* 4H-SiC (P63mc), Cl on C's site next to Mg on Si's site, 4H polytype, charge 0, spin 1/2, on the hexagonal site of C and the quasi-cubic site of Si, about C1 symmetry, nucleus: C with 4 Si at 1.83 to 1.90 Å, 1.83 Å from the atom with the most spin, the higher in isotropic coupling's size of 2 such: PBEsol on HSE06 geometries carbon-13 contact hyperfine coupling 27.2 MHz, ¹³C anisotropic hyperfine parameter b (A∥ = a + 2b) 1.88 MHz, integrated spin magnetization in the atom's Voronoi volume 0.030 electrons
* C (Fd-3m), Be_C defect, charge -1, spin 1/2, about C3v symmetry, nucleus: C with 4 C at 1.53 to 1.55 Å, 2.41 Å from the atom with the most spin, mean of 3 alike: r²SCAN on HSE06 geometries (remark: in a test radical the isotropic part was over 25% off the all-electron value) carbon-13 contact hyperfine coupling 25.7 MHz, ¹³C anisotropic hyperfine parameter b (A∥ = a + 2b) 5.33 MHz
* monoclinic HfO2 (P21/c), C on O's site next to Ca on Hf's site, charge -1, spin 1/2, on the O site with 3 Hf at a mean 2.08 Å, about C1 symmetry, nucleus: C with 1 O at 1.47 Å and 2 Hf at 2.14 to 2.22 Å, part of the defect and with the most spin: PBEsol on HSE06 geometries carbon-13 contact hyperfine coupling 62.2 MHz, ¹³C anisotropic hyperfine parameter b (A∥ = a + 2b) 57.9 MHz, integrated spin magnetization in the atom's Voronoi volume 0.655 electrons
* zinc-blende InP (F-43m), (P_In–C_P) defect complex, charge 0, spin 1/2, about Cs symmetry, nucleus: C with 1 P at 1.79 Å and 3 In at 2.32 to 2.35 Å, part of the defect, 3.82 Å from the atom with the most spin: r²SCAN on HSE06 geometries (remark: in a test radical the isotropic part was over 25% off the all-electron value) carbon-13 contact hyperfine coupling 69.8 MHz, ¹³C anisotropic hyperfine parameter b (A∥ = a + 2b) 4.72 MHz